Simulation summary

| formula | symmetry | theory | result |
|---|---|---|---|
| Co2Ni3Cu | P4/mmm | DFT-r2SCAN | second-order elastic constant C11 401 GPa; second-order elastic constant C12 74.8 GPa; second-order elastic constant C13 163 GPa; second-order elastic constant C33 299 GPa; second-order elastic constant C44 136 GPa; second-order elastic constant C66 25.9 GPa |
| cubic V₂CrCo₃Ga₂ | #224 | DFT-r2SCAN | average volume per atom 11.9 A^3/atom |
| monoclinic KRhBr₄ | #15 | r2SCAN+rVV10 | electron effective mass 3.30 m₀ |
| monoclinic C₁₂H₁₂F₆N₂O₄Si | #14 | r2SCAN+rVV10 | heat of formation -0.92 eV atom⁻¹ |
| triclinic InPuO₄(OH)₂ | #2 | r2SCAN+U | shortest O–H bond length 0.97 Å; shortest Pu–O bond length 1.88 Å; shortest In–O bond length 2.08 Å |
| V4Pt2CN | P-3m1 | DFT-r2SCAN | shortest V–N bond length 1.98 Å; shortest V–C bond length 2.00 Å; shortest V–Pt bond length 2.72 Å |
| BaFeN2 | C2/c | DFT-r2SCAN | product of resistivity and electron mean free path along the least favourable axis 490 ×10⁻¹⁶ Ω m² |
| tetragonal SrRh₂GaGe | #129 | DFT-r2SCAN | heat of formation -0.79 eV atom⁻¹ |